Computed values

formula, symmetry, case, method, remark, result
(110) face of silicon whose topmost atoms each carry a single hydrogen atom, -, "C atom (in C3H9Si; bonded to 3 H and Si; one of 3 alike) of the adsorbed product of the step Si-H* + SiMe3(NMe2) → Si-SiMe3* + HNMe2, θ = 0.80 nm⁻²", r2SCAN+rVV10, the product may have lower forms, bond length C-H 1.09 Å; bond length C-Si 1.88 Å; height above the adsorbate-free surface's top heavy atom 3.3 Å
clean (11-20) surface of GaN, -, "reaction GaCl3(g) → GaCl2* + Cl* (dissociative adsorption; GaCl2 goes to the Ga atom and Cl to the N atom) at two bonded surface atoms (bare Ga and bare N), periodic surface cell, 1.14 nm²", RPBE//r2SCAN+rVV10, r2SCAN+rVV10 missed its lab check on barriers; a lower path may exist; its electronic state is in doubt, activation barrier (from the adsorbed state) 3.19 eV; transition-state energy (relative to the separated reactants) 1.62 eV
thermal ALD of ruthenium films on Ru(10-15) from the amidinate precursor Ru(Me-amd)2(CO)2 with NH3 as the second reactant, -, "doses: 10 Pa for 2 s then 100 Pa for 10 s, with 5 s purges, Me-amd: N,N'-dimethylacetamidinate", a mean-field microkinetic model on r2SCAN+rVV10//rev-vdW-DF2 (worse than guessing on published processes), "this model missed its lab check; every site acts as a step edge in the model; the precursor already loosens a ligand as it lands; the model has no sink for the precursor's carbon, so any that stays limits growth; no growth of Ru, with solid C favoured; that may be false, as this functional puts deposition too far uphill", net Ru growth per cycle (200 °C) 0.010 atoms/nm²; net Ru growth per cycle (300 °C) 0.024 atoms/nm²; net Ru growth per cycle (400 °C) 0.095 atoms/nm²
bare Co(0001), -, "band of the antisymmetric C-H stretch of CH2 bonded to C and S (mixed with the antisymmetric C-H stretch of CH3 bonded to C; one mode per cell) at the reacting site after the step EtSH → SEt* + H* (EtSH dissociates at a bond to H), 0.8 nm² cell", rev-vdW-DF2, the product may have lower forms, mean length of the stretching bonds 1.101 Å
melt-quenched amorphous InGaZnO4 (quench rate 3 K/ps), -, "In atom (neighbours O at 2.07, 2.08, 2.21, 2.27, 2.31 and 2.37 Å; nearest metal Zn at 3.06 Å; 4.49 Å from the defect) at an O vacancy (charge +1; the missing O was bonded to 1 In, 1 Ga and 1 Zn; nearest metals Ga at 1.6 Å, Zn at 1.8 Å, In at 2.0 Å, Zn at 3.4 Å and In at 3.4 Å)", LAK on r2SCAN geometries, a learned potential made the glass; this form is never the stable one in HSE06, net s spin on the atom (in its PAW sphere) 0.004 electrons; net p spin on the atom (in its PAW sphere) 0.003 electrons; net d spin on the atom (in its PAW sphere) 0.001 electrons
one zinc atom on free-standing monolayer 1H-TaS2 with oxygen in place of one sulfur of the upper face, -, -, r2SCAN+rVV10 on rev-vdW-DF2 geometries, "this method missed its lab check; noisy, as this method makes the sheet falsely magnetic", "binding energy (at its deepest site, against the free atom, positive if bound) 1.18 eV; energy relative to the free atom (at the transition state for passing through) 2.03 eV; energy relative to an adatom on the pristine sheet (at its deepest site) -0.26 eV; energy relative to an adatom on the pristine sheet (at the transition state for passing through) 2.96 eV"
monoclinic ordered Sc0.125Al0.875N, Cm, "Fe interstitial defect, ordered alloy", HSE, a lower state may be missing; this method missed its lab check, highest stable charge 3 e; lowest stable charge -1 e
the reaction AlH3(N(CH3)3)* → AlH2(N(CH3)3)* + H* on Ir(111) precovered with 11.6 F per nm², -, 1.03 nm² cell, rev-vdW-DF2, this method missed its lab check on clean surfaces' barriers; the saddle has no imaginary mode on a rigid slab, energy of the transition state relative to the gas-phase reactant -6.51 eV
HfO2/nitrided SiO2 bilayer on a (001)-oriented silicon substrate, -, "Si dangling bond (backed by two Si and one O) (charge +1; 0.9 Å into the Si from the Si/SiO2 interface at the channel's lower face; nearest its centre are Si at 0.0 Å, O at 1.6 Å and Si at 2.3 Å) in a stack", PBEsol on HSE06 geometries, atoms' shifts narrowly missed their lab check; one small model of the interface, "initial-state Si 2p binding-energy shift caused by the defect (mean over 3 atoms 3.9 Å from the defect's centre, the lower in value of 2 sorts there) 0.32 eV; initial-state Si 2p binding-energy shift caused by the defect (mean over 2 atoms 3.9 Å from the defect's centre, the higher in value of 2 sorts there) 0.41 eV; initial-state O 1s binding-energy shift caused by the defect (mean over 2 atoms 4.1 Å from the defect's centre) 0.34 eV; initial-state O 1s binding-energy shift caused by the defect (one atom 4.3 Å from the defect's centre) 0.23 eV"
monoclinic Ni3Te2, P2_1/m, "after r2SCAN structural relaxation, unit cell with b < a < c", r2SCAN + Boltzmann transport with a constant mean free path, "this method missed its lab check; the bands' parts of the mean Hall coefficient nearly cancel, so unequal scattering could change even its sign", apparent carrier density from the size of the mean Hall coefficient at 295 K 6.11 ×10²² cm⁻³; Hall mobility at 295 K per nm of mean free path 0.639 cm²/(V s)
Cl_i in a-In2O3, -, "at a site where it rests at charge -1 as a chloride ion, with Cl bonded to In at 2.67 Å, In at 2.84 Å, In at 2.87 Å, In at 2.88 Å, Fermi level at the conduction band minimum, against ½Cl2", DD-PBE0, a learned potential made the glass; not checked against measurements; one site in one model, formation energy (charge -1) -0.61 eV
reaction CNH2* → NH2* + C* on Ni/Si-terminated NiSi(010) (axes b < a < c), -, -, rev-vdW-DF2, this method missed its lab check, activation barrier from the adsorbed reactant 0.94 eV
wurtzite zinc oxide, -, "substitutional Cu on the Zn site complexed with a H interstitial defect, charge +1, spin 1/2, about Cs symmetry, nucleus: Zn with 4 O at 1.97 to 2.02 Å, 3.56 Å from the atom with the most spin", PBEsol on HSE06 geometries, -, quadrupole coupling eQVzz/h of ⁶⁷Zn 6.94 MHz; net spin on the atom (in its Voronoi cell) 0.010 electrons
Si vacancy with added H near the interface of HfO2/SiO2 on Si0.75Ge0.25(001) strained to Si, -, "Si0.75Ge0.25 side, 3.1 Å from interface 1, i.e. the upper (001) face of Si0.75Ge0.25 meeting SiO2", HSE, one site in one model; this method missed its lab check, isotropic Si-29 hyperfine coupling of the atom with the most spin (charge state 0) -255.1 MHz
gas-phase reaction [Cd(OiPr)2]2 → 2 Cd(OiPr)2, -, -, a collision-limit estimate on PBE0-D3(BJ), not checked against measurements, log10 of an upper bound on the high-pressure rate constant in s⁻¹ (200 °C) 3.2; log10 of an upper bound on the high-pressure rate constant in s⁻¹ (300 °C) 6.1; log10 of an upper bound on the high-pressure rate constant in s⁻¹ (400 °C) 8.2
isolated Y⁰–Ir⁰ atom pair, -, "lowest-energy state found, with respect to the isolated atoms", scalar-relativistic LDA, "not checked against measurements; lacks spin-orbit coupling, which matters here", interaction energy (1.8 Å apart) -4.941 eV; interaction energy (2 Å apart) -7.443 eV
isolated Au atom on free-standing monolayer h-BN with a tetravacancy (one N and its 3 neighbours removed) whose 6 rim sites are occupied by O, -, in its adsorbed configuration, r2SCAN+rVV10, -, Bader charge of Au 0.00 e; Hirshfeld moment of Au 0.86 μB; net spin moment 1 μB; shortest Au-O distance 3.09 Å; shortest Au-B distance 3.40 Å
polar o-HfO2 with 6.25% of the cations replaced by Si, -, "(001) film, in-plane biaxial strain +1%, a single quasi-random Hf30Si2O64 configuration", r2SCAN+rVV10, not checked against measurements; the polar phase is strongly distorted, lattice constant a 5.323 Å; lattice constant b 5.037 Å; lattice constant c 4.996 Å
Si3Ge (P-4m2) with As on 1.56% of the Ge sites (1.9×10²⁰ cm⁻³), -, "ordered alloy, periodic array of neutral dopants, at the undoped r2SCAN lattice, no spin-orbit coupling", r²SCAN, not checked against measurements, energy of the conduction valley at 0.33 of the way from Γ to Z relative to the band edge (undoped host) 0.189 eV; change on doping in the energy of the conduction valley at 0.33 of the way from Γ to Z relative to the band edge 0.018 eV
"Si• with Ge, O and Si back bonds near the interface of HfO2/SiO2 on Si0.5Ge0.5(001) coherently strained to Si", -, "Si0.5Ge0.5 side, 0.6 Å from interface 1, i.e. the upper (001) face of Si0.5Ge0.5 meeting SiO2", HSE, one site in one model; one charge is only metastable; this method failed its lab check on Si and SiC, transition level above valence band of Si0.5Ge0.5 (+1/0) -0.01 eV; transition level above valence band of Si0.5Ge0.5 (0/-1) 0.83 eV
"AlMe3 adsorbed on fluorinated monoclinic HfO2(-111), with 18.3 F per nm²", -, "adsorbed without dissociation, 0.76/nm²", r2SCAN+rVV10, "partly dissociated, with a bond stretched by over 18%; the surface is metastable, as it has a lower form; at best metastable, as a reacted form is lower in r2SCAN+rVV10; a bond of the surface opens", net Bader charge on the adsorbate 0.35 e; vacuum level shift on adsorption -0.55 eV
orthorhombic SrIn, Fdd2, "r²SCAN meta-GGA geometry, axes labelled b, a, c from longest to shortest", LAK + Boltzmann transport with a constant relaxation time, "the same calculation in r2SCAN missed its lab check on Hall coefficients for a constant mean free path; its Fermi surface is small, so slight doping could change this greatly; so anisotropic that a polycrystal's value can lie far from the mean", ordinary weak-field Hall coefficient at 295 K (negative if electron-like) (field along a) -7.16 ×10⁻¹⁰ m³/C; ordinary weak-field Hall coefficient at 295 K (negative if electron-like) (field along b) 53.4 ×10⁻¹⁰ m³/C; ordinary weak-field Hall coefficient at 295 K (negative if electron-like) (field along c) -51.9 ×10⁻¹⁰ m³/C; ordinary weak-field Hall coefficient at 295 K (negative if electron-like) (averaged over directions) -1.89 ×10⁻¹⁰ m³/C
cation-codoped polar orthorhombic Hf0.5Zr0.5O2 containing Sc (12.5% of cation sites) and Nb (12.5% of cation sites), -, "zero stress, single Hf12Zr12Sc4Nb4O64 SQS, homogeneous polarization switching via the tetragonal phase", HSE06 on r2SCAN+rVV10 geometries, not checked against measurements, switching barrier 48.0 meV per formula unit
bare RuAl(110), -, "C atom (bonded to 2 C and 2 Co) of intact adsorbed dicobalt hexacarbonyl tert-butylacetylene, coverage 1.00 per nm²", PBEsol ΔSCF on r2SCAN+rVV10 geometries, "its lab check passed, but had no case like this; at best metastable, as a reacted form is lower", "core-level C 1s binding energy (from the Fermi level, calibrated to one measured line) 283.94 eV"
wz-GaN with a cation-site Y concentration of 8.33%, -, "(0001) film, in-plane biaxial strain +3%, a single quasi-random Ga44Y4N48 configuration", r2SCAN+rVV10, not checked against measurements, electromechanical coupling kt² 7.0 %
aqueous-phase conversion of [WOF4(OH)]⁻ to [WOF5]⁻ by HF with release of H2O, -, -, PBE0-D3(BJ)/SMD//B3LYP-D4 with 12 explicit outer waters, "not checked against measurements, and ωB97M-V/SMD's mean absolute error on binding constants is 1.8 log units", log10 of the equilibrium constant at 25 °C -0.6
gas-phase elimination of atomic fluorine from IrF2Cl2⁺ yielding IrFCl2⁺, -, -, ωB97M-V//ωB97X-D3(BJ), not checked against measurements; a ground state's spin is unsure, dissociation energy at 0 K 2.48 eV
the aqueous cleavage of the Si-N bond of Si(OH)3-NH2 (a cluster model of silicon nitride) by OH⁻, -, "3 further explicit waters, etchant at 1 mol/L, associative path", LC-ωPBE-D3(BJ)/SMD//B3LYP-D4, this method missed its lab check; ωB97M-V's Si-N barriers are far below those from measured etch rates, "Gibbs energy barrier at 25 °C (largest rise from the reactants or any minimum reached first) 48.3 kJ/mol; log10 of the Eyring rate per bond in s⁻¹ (25 °C, 1 mol/L of etchant) 4.3"
a-SiO2 slab with 4.1 surface OH per nm², -, "reaction O-[C3H9Si]* + AlMe2(OiPr) → O-AlMe(OiPr)* + [C3H9Si]Me (AlMe2(OiPr) = isopropoxodimethylaluminium) at a full inhibitor layer of (dimethylamino)trimethylsilane (bound by SiMe3(NMe2) + H* → SiC3H9* + C2H7N; 2.8 per nm²), simulation cell cross-section 1.45 nm²", rev-vdW-DF2//r2SCAN+rVV10, not checked against measurements; one patch of a glass that a learned potential made; the slab has a lower form, transition-state energy (relative to the separated reactants) 1.07 eV; activation barrier (from the adsorbed state) 1.59 eV; reaction energy (from the separated reactants to the adsorbed products) -0.94 eV; reaction energy (from the separated reactants to the separated products) -0.51 eV
Rh2/Cu(111), -, "lowest total energy among the structures sampled, no cluster-surface reaction", GGA-PBEsol, the same calculation in r2SCAN+rVV10 missed its lab check, binding energy per atom against isolated adatoms (positive if bound) 0.52 eV; energy to detach one atom as an isolated adatom 1.04 eV; energy per atom relative to the bulk metal 1.97 eV; binding energy per atom against free atoms (positive if bound) 4.70 eV
aqueous [Cr(OH)(H2O)5]²⁺, -, "octahedral, quartet", ωB97M-V/SMD//B3LYP-D4 with no outer waters, -, HOMO energy -10.370 eV; LUMO energy (may be a diffuse state) 0.119 eV; continuum solvation energy -966.4 kJ/mol; dipole moment (about the center of mass) 5.95 D
ligand-exchange pathway from RhCl3 + BH3 to RhHCl2 + BH2Cl in the gas phase, -, -, CCSD(T)//ωB97X-D3(BJ), "not checked against measurements; a ground state's spin is unsure; part of the path wasn't followed, so the barrier may be higher; its basis overbinds saddles with such heavy atoms, so the barrier is probably too low", "transition-state enthalpy at 298 K (relative to the separated reactants, singlet path, step 2 of 2) -139.3 kJ/mol"